Calculated properties

When Hg<sub>4</sub>SnSeTe<sub>4</sub> (No. 44) is calculated with PET-OMat-S (machine-learned potential), the average volume per atom is 37.4 Å^3/atom.

When Li<sub>6</sub>PO<sub>5</sub>Br (No. 216) (+1.5% (001) biaxial strain) is calculated with HSE, the calculated electronic band gap is 6.96 eV.

We ran PET-OMat-S (machine-learned potential) on Ni<sub>9</sub>Co<sub>2</sub>As (No. 123) and found that its lowest ω<sub>opt</sub>(Γ) (< 0 if imaginary) is 96.03 cm-1.

When TaTi<sub>3</sub>Se<sub>8</sub> (No. 164) (constrained to the Hf<sub>3</sub>TaSe<sub>8</sub> lattice) is calculated with LDA, the N(E) within ~0.4 eV of E<sub>F</sub> is 0.554 states/eV per atom.

When SnZrHf<sub>2</sub>O<sub>8</sub> (No. 121) is calculated with GGA-PBEsol, the mass density is 8.671 g/cc, the average distance from each atom to its closest neighbor is 2.033 Å, the unit-cell parameter a is 5.053 Å, the c lattice constant is 10.42 Å and the mean Sn-site bond distance (CN = 4) is 1.987 Å.

We ran r²SCAN on Fe<sub>3</sub>GeO<sub>4</sub> (No. 121) (remark: not the ground state) and found that its N(E) within ~0.2 eV of E<sub>F</sub> is 0.358 states/eV per atom, its spin polarization ratio near the Fermi energy is -100 % and its largest local magnetic moment (spin contribution) is 3.609 μ_B.

When Ba2Ca4Si3GeO14 (Pm) is calculated with GGA-PBEsol, the heat of formation is -2.92 eV per atom.

We ran GGA-PBEsol on Ni<sub>4</sub>Pt<sub>5</sub> (No. 12) and found that its net spin moment is 0.44 Bohr magnetons per atom.

We ran SevenNet-l3i5 (machine-learned potential) on Hg<sub>4</sub>CdSe<sub>2</sub>Te<sub>3</sub> (No. 119) and found that its average volume per atom is 34.4 Å^3/atom.

We ran MACE-MPA-0 (machine-learned potential) on InCuAg<sub>2</sub> (No. 123) and found that its B<sub>0</sub> is 80 GPa.

When BaSrSbBr (R3m) is calculated with SevenNet-0 (machine-learned potential), the heat of formation is -1.54 eV per atom.

When Y<sub>2</sub>NOCl (No. 156) is calculated with GGA-PBEsol, the B<sub>0</sub> is 85 GPa.

We ran rev-vdW-DF2 on alpha-WCl<sub>6</sub> (at p = 4.5 GPa) and found that its calculated smallest direct gap is 1.261 eV.

We ran GGA-PBEsol on AgScCa<sub>2</sub>S<sub>4</sub> (No. 10) and found that its heat of formation is -1.66 eV per atom.

When Pd<sub>2</sub>Ni<sub>3</sub>Co<sub>3</sub> (No. 47) is calculated with EAM (force field), the lowest ω<sub>opt</sub>(Γ) (< 0 if imaginary) is 112.2 cm-1.

We ran HSE06@PBE on KCNS (No. 57) (+3% uniaxial deformation along [100], cell otherwise fixed) and found that its calculated electronic band gap is 5.23 eV.

When Al<sub>5</sub>Ni<sub>2</sub>PtCo<sub>2</sub> (No. 99) is calculated with mBEEF, the calculated electronic band gap is 0.00 eV.

We ran r²SCAN on AlHg<sub>2</sub>AuSe<sub>4</sub> (No. 121) and found that its average volume per atom is 26.8 Å^3/atom.

We ran r²SCAN on Ca2ZrSnS6 (P21/c) and found that its shortest Zr–neighbor distance in the first coordination shell is 2.545 Å and its longest Zr–neighbour distance in the first coordination sphere is 2.572 Å.

We ran GGA-PBEsol on Cd<sub>3</sub>PbS<sub>4</sub> (No. 6) and found that its average volume per atom is 26.6 Å^3/atom.

When chalcopyrite CuGaTe2 (I-42d) (+1% uniaxial strain along [110]) is calculated with B1WC, the calculated electronic band gap is 1.21 eV. Experiment gives unstrained CuGaTe2 (chalcopyrite, I-42d) a band gap of 1.23 eV.

We ran rVV10 on CH<sub>3</sub>Cl<sub>3</sub>Sn (No. 62) (applied [001]–[010] shear of +2.4%) and found that its electron band mass is 0.67 m0.

When La4CuO7 (C2/m) is calculated with WC (remark: doubtful: it includes the strain energy of another functional's geometry), the heat of formation is -3.10 eV per atom.

We ran r²SCAN on Au<sub>2</sub>Rh<sub>2</sub>Sr<sub>4</sub>CN (No. 139) and found that its average volume per atom is 22.4 Å^3/atom.